DFT results

Within DD-r²SCAN, Cd substituting for Sn (Cd_Sn) in cassiterite (stannic oxide) (net magnetization 3 μB (q = +1), 2 μB (q = 0), metastable geometry for q = 0) (remark: such values missed their lab check) is found to have a relaxation energy (charge +1, from the geometry of charge 0) of 0.63 eV, a Huang Rhys factor (charge +1, from the geometry of charge 0) of 12, an effective phonon energy (charge +1, along the +1/0 configuration coordinate) of 43 meV, a relaxation energy (charge 0, from the geometry of charge +1) of 0.69 eV, a Huang Rhys factor (charge 0, from the geometry of charge +1) of 12 and an effective phonon energy (charge 0, along the +1/0 configuration coordinate) of 47 meV.
Within HSE, Te substituting for O (Te_O) in alpha-aluminium oxide (μ_tot(q = 0) = 0 μB, μ_tot(q = -1) = 1 μB) (remark: one charge is never the lowest (negative U); such values missed their lab check) is found to have a relaxation energy (charge 0, from the geometry of charge -1) of 2.62 eV.
Within HSE, Se substituting for O (Se_O) in c-indium sesquioxide (μ_tot(q = +6) = 0 μB, μ_tot(q = +5) = 1 μB) (remark: it has rearranged away from the named sites; one charge is never the lowest (negative U); an unsure charge correction; such values missed their lab check) is found to have a relaxation energy (charge +6, from the geometry of charge +5) of 2.47 eV.
An O–Te defect pair (O_i–Te_Si) in diamond cubic elemental silicon [Fd-3m, cubic] (μ_tot(q = +2) = 0 μB, μ_tot(q = +1) = 1 μB) was studied in r²SCAN (remark: such values missed their lab check), where its relaxation energy (charge +2, from the geometry of charge +1) equals 0.03 eV, its Huang Rhys factor (charge +2, from the geometry of charge +1) equals 1.4, its effective phonon energy (charge +2, along the +2/+1 configuration coordinate) equals 22 meV, its relaxation energy (charge +1, from the geometry of charge +2) equals 0.03 eV, its Huang Rhys factor (charge +1, from the geometry of charge +2) equals 1.3 and its effective phonon energy (charge +1, along the +2/+1 configuration coordinate) equals 21 meV.
Within HSE, a Li–F defect pair (Li_Zn–F_O) in monoclinic indium gallium zinc oxide [P2/m, monoclinic] (with an ordered cation distribution, O site with local environment 3 In + 1 Zn, mean neighbour distance 2.12 Å, net spin moment 1 μB when the charge is +1 and 0 μB when it is 0, in a metastable geometry when it is +1) (remark: from an extrapolated curve; such values missed their lab check) is found to have a relaxation energy (charge +1, from the geometry of charge 0) of 0.88 eV and a Huang Rhys factor (charge +1, from the geometry of charge 0) of 26.
Within HSE, a vacancy–Ca defect pair (V_Ga–Ca_Ga) in hexagonal gallium(III) nitride (μ_tot(q = -2) = 2 μB, μ_tot(q = -3) = 1 μB) (remark: one charge is never the lowest (negative U); the pair isn't bound at some charges; such values missed their lab check) is found to have a relaxation energy (charge -2, from the geometry of charge -3) of 0.51 eV, a Huang Rhys factor (charge -2, from the geometry of charge -3) of 12, an effective phonon energy (charge -2, along the -2/-3 configuration coordinate) of 35 meV, a relaxation energy (charge -3, from the geometry of charge -2) of 0.61 eV, a Huang Rhys factor (charge -3, from the geometry of charge -2) of 14 and an effective phonon energy (charge -3, along the -2/-3 configuration coordinate) of 38 meV.
A S monovacancy (V_S) in zincblende zinc(II) sulfide (μ_tot(q = +2) = 0 μB, μ_tot(q = +1) = 1 μB) was studied in DD-r²SCAN (remark: one charge is never the lowest (negative U); such values missed their lab check), where its relaxation energy (charge +2, from the geometry of charge +1) equals 1.10 eV, its Huang Rhys factor (charge +2, from the geometry of charge +1) equals 84, its effective phonon energy (charge +2, along the +2/+1 configuration coordinate) equals 12 meV, its relaxation energy (charge +1, from the geometry of charge +2) equals 0.94 eV, its Huang Rhys factor (charge +1, from the geometry of charge +2) equals 70 and its effective phonon energy (charge +1, along the +2/+1 configuration coordinate) equals 13 meV.
Within HSE, interstitial B in alpha-quartz SiO2 [P3221] (net spin 0 μB at charge +1 and 1 μB at charge 0, in a metastable form at charge +1) (remark: one charge is never the lowest (negative U); such values missed their lab check) is found to have a relaxation energy (charge +1, from the geometry of charge 0) of 1.53 eV, a Huang Rhys factor (charge +1, from the geometry of charge 0) of 52, an effective phonon energy (charge +1, along the +1/0 configuration coordinate) of 24 meV, a relaxation energy (charge 0, from the geometry of charge +1) of 1.71 eV, a Huang Rhys factor (charge 0, from the geometry of charge +1) of 52 and an effective phonon energy (charge 0, along the +1/0 configuration coordinate) of 28 meV.
Within DD-r²SCAN, C substituting for O (C_O) in hexagonal lanthanum(III) oxide (net magnetization 1 μB (q = +3), 2 μB (q = +2), metastable geometry for q = +3) (remark: one charge is never the lowest (negative U); such values missed their lab check) is found to have a relaxation energy (charge +3, from the geometry of charge +2) of 1.25 eV, a Huang Rhys factor (charge +3, from the geometry of charge +2) of 37, an effective phonon energy (charge +3, along the +3/+2 configuration coordinate) of 29 meV, a relaxation energy (charge +2, from the geometry of charge +3) of 1.23 eV, a Huang Rhys factor (charge +2, from the geometry of charge +3) of 39 and an effective phonon energy (charge +2, along the +3/+2 configuration coordinate) of 27 meV.
Co substituting for Y (Co_Y) in C-type yttrium(III) oxide (6-coordinate Y site, mean Y–O bond length 2.28 Å, spin-only moments 5 μB (charge +3) and 6 μB (charge +2)) was studied in r²SCAN (remark: the same atoms are lower as another defect; may be a broken-symmetry spin state; the spin is unsure; one charge would lose its carrier to a band; from an extrapolated curve; such values missed their lab check), where its relaxation energy (charge +3, from the geometry of charge +2) equals 0.70 eV and its Huang Rhys factor (charge +3, from the geometry of charge +2) equals 20.
Within DD-r²SCAN, Y on Hf's site next to interstitial H in monoclinic HfO2 [P21/c] (net spin 1 μB at charge +1 and 0 μB at charge 0) (remark: from an extrapolated curve; such values missed their lab check) is found to have a relaxation energy (charge +1, from the geometry of charge 0) of 1.24 eV and a Huang Rhys factor (charge +1, from the geometry of charge 0) of 41.
A Mg monovacancy (V_Mg) in cubic magnesia [Fm-3m, cubic] (μ_tot(q = +2) = 4 μB, μ_tot(q = +1) = 3 μB) was studied in r²SCAN (remark: the spin is unsure; one charge would lose its carrier to a band; depends on the cell's size; such values missed their lab check), where its relaxation energy (charge +2, from the geometry of charge +1) equals 0.43 eV, its Huang Rhys factor (charge +2, from the geometry of charge +1) equals 5.0, its effective phonon energy (charge +2, along the +2/+1 configuration coordinate) equals 39 meV, its relaxation energy (charge +1, from the geometry of charge +2) equals 0.43 eV, its Huang Rhys factor (charge +1, from the geometry of charge +2) equals 5.0 and its effective phonon energy (charge +1, along the +2/+1 configuration coordinate) equals 46 meV.
Within r²SCAN, a vacancy–Sc defect pair (V_O–Sc_Hf) in ordered Hf0.5Zr0.5O2 [Pc, monoclinic] (O position, neighbour shell 2 Hf + 1 Zr averaging 2.11 Å, spin moment 1 μB at q = -2, 0 μB at q = -3, metastable at q = -2) (remark: the pair isn't bound at some charges; from an extrapolated curve; such values missed their lab check) is found to have a relaxation energy (charge -3, from the geometry of charge -2) of 0.69 eV and a Huang Rhys factor (charge -3, from the geometry of charge -2) of 22.
Nb on In's site in zinc-blende InP [F-43m] (net spin 1 μB at charge +1 and 2 μB at charge 0) was studied in DD-r²SCAN (remark: such values missed their lab check), where its relaxation energy (charge +1, from the geometry of charge 0) equals 0.14 eV, its Huang Rhys factor (charge +1, from the geometry of charge 0) equals 5.8, its effective phonon energy (charge +1, along the +1/0 configuration coordinate) equals 22 meV, its relaxation energy (charge 0, from the geometry of charge +1) equals 0.14 eV, its Huang Rhys factor (charge 0, from the geometry of charge +1) equals 5.7 and its effective phonon energy (charge 0, along the +1/0 configuration coordinate) equals 23 meV.
Within HISS, vanadium substituting for Al in wurtzite aluminium nitride [P6_3mc, hexagonal] (μ_tot(q = +2) = 0 μB, μ_tot(q = +1) = 1 μB) (remark: such values missed their lab check) is found to have a relaxation energy (charge +2, from the geometry of charge +1) of 0.87 eV, a Huang Rhys factor (charge +2, from the geometry of charge +1) of 9.6, an effective phonon energy (charge +2, along the +2/+1 configuration coordinate) of 86 meV, a relaxation energy (charge +1, from the geometry of charge +2) of 0.90 eV, a Huang Rhys factor (charge +1, from the geometry of charge +2) of 10 and an effective phonon energy (charge +1, along the +2/+1 configuration coordinate) of 83 meV.
An Al monovacancy (V_Al) in rhombohedral lanthanum aluminum oxide [R-3c, rhombohedral] (μ_tot(q = 0) = 1 μB, μ_tot(q = -1) = 0 μB) was studied in DD-r²SCAN (remark: the same atoms are lower as another defect; one charge is never the lowest (negative U); such values missed their lab check), where its relaxation energy (charge 0, from the geometry of charge -1) equals 1.39 eV, its Huang Rhys factor (charge 0, from the geometry of charge -1) equals 51, its effective phonon energy (charge 0, along the 0/-1 configuration coordinate) equals 23 meV, its relaxation energy (charge -1, from the geometry of charge 0) equals 1.66 eV, its Huang Rhys factor (charge -1, from the geometry of charge 0) equals 50 and its effective phonon energy (charge -1, along the 0/-1 configuration coordinate) equals 29 meV.
Within HSE, Nb substituting for Zr (Nb_Zr) in monoclinic zirconium oxide [P2_1/c, monoclinic] (μ_tot(q = 0) = 1 μB, μ_tot(q = -1) = 2 μB) (remark: such values missed their lab check) is found to have a relaxation energy (charge 0, from the geometry of charge -1) of 0.88 eV, a Huang Rhys factor (charge 0, from the geometry of charge -1) of 15, an effective phonon energy (charge 0, along the 0/-1 configuration coordinate) of 54 meV, a relaxation energy (charge -1, from the geometry of charge 0) of 0.83 eV, a Huang Rhys factor (charge -1, from the geometry of charge 0) of 14 and an effective phonon energy (charge -1, along the 0/-1 configuration coordinate) of 51 meV.
F substituting for O (F_O) in rutile titania (μ_tot(q = +1) = 0 μB, μ_tot(q = 0) = 1 μB) was studied in HSE (remark: depends on the cell's size; from an extrapolated curve; such values missed their lab check), where its relaxation energy (charge 0, from the geometry of charge +1) equals 0.92 eV and its Huang Rhys factor (charge 0, from the geometry of charge +1) equals 26.
Within DD-r²SCAN, vanadium substituting for B in cubic boron nitride [F-43m, cubic] (μ_tot(q = +2) = 0 μB, μ_tot(q = +1) = 1 μB) (remark: such values missed their lab check) is found to have a relaxation energy (charge +2, from the geometry of charge +1) of 0.55 eV, a Huang Rhys factor (charge +2, from the geometry of charge +1) of 4.8, an effective phonon energy (charge +2, along the +2/+1 configuration coordinate) of 104 meV, a relaxation energy (charge +1, from the geometry of charge +2) of 0.59 eV, a Huang Rhys factor (charge +1, from the geometry of charge +2) of 5.0 and an effective phonon energy (charge +1, along the +2/+1 configuration coordinate) of 109 meV.
The H interstitial next to vanadium substituting for Si in 4H-carborundum [P6_3mc, hexagonal] (Si(h) site, total magnetization 2 μ_B (q = 0) and 1 μ_B (q = -1), metastable structure at q = 0) was studied in HSE (remark: a lower electronic state was found; such values missed their lab check), where its relaxation energy (charge 0, from the geometry of charge -1) equals 1.69 eV and its relaxation energy (charge -1, from the geometry of charge 0) equals 1.45 eV.
Within HSE, P on O's site in beta-Ga2O3 [C2/m] (on the O site with 3 Ga neighbours at a mean 1.91 Å, net spin 0 μB at charge +1 and 1 μB at charge 0, in a metastable form at charge +1) (remark: a lower electronic state was found; one charge is never the lowest (negative U); from an extrapolated curve; such values missed their lab check) is found to have a relaxation energy (charge 0, from the geometry of charge +1) of 2.23 eV.
Within DD-r²SCAN, a substitutional Cr impurity (Cr_C) in cubic carbon [Fd-3m, cubic] (μ_tot(q = 0) = 2 μB, μ_tot(q = -1) = 1 μB) (remark: such values missed their lab check) is found to have a relaxation energy (charge 0, from the geometry of charge -1) of 0.03 eV, a Huang Rhys factor (charge 0, from the geometry of charge -1) of 0.34, an effective phonon energy (charge 0, along the 0/-1 configuration coordinate) of 89 meV, a relaxation energy (charge -1, from the geometry of charge 0) of 0.03 eV, a Huang Rhys factor (charge -1, from the geometry of charge 0) of 0.34 and an effective phonon energy (charge -1, along the 0/-1 configuration coordinate) of 89 meV.
Within DD-RSH-CAM, Ir substituting for Si (Ir_Si) in zincblende Ge0.5Si0.5 [F-43m, cubic] (remark: unreliable, as a larger cell changes the relaxation energy greatly) is found to have a relaxation energy (electron capture at charge +1) of 0.17 eV and a mean phonon energy (electron capture at charge +1) of 29 meV.
Within HSE, Cu substituting for Ga (Cu_Ga) in zincblende gallium(III) phosphide [F-43m, cubic] (μ_tot(q = 0) = 2 μB, μ_tot(q = -1) = 1 μB) (remark: such values missed their lab check) is found to have a relaxation energy (charge 0, from the geometry of charge -1) of 0.10 eV, a Huang Rhys factor (charge 0, from the geometry of charge -1) of 5.3, an effective phonon energy (charge 0, along the 0/-1 configuration coordinate) of 16 meV, a relaxation energy (charge -1, from the geometry of charge 0) of 0.12 eV, a Huang Rhys factor (charge -1, from the geometry of charge 0) of 5.7 and an effective phonon energy (charge -1, along the 0/-1 configuration coordinate) of 18 meV.